Computed values

Q: What does r²SCAN give for NbNi5Cu2Te2 (space group No. 139)?
A: The net magnetization is 0.00 μB/atom.

Q: What does r²SCAN give for La2Ni2Se (space group No. 194)?
A: The shear modulus of elasticity is 21 GPa and the E-modulus is 58 GPa.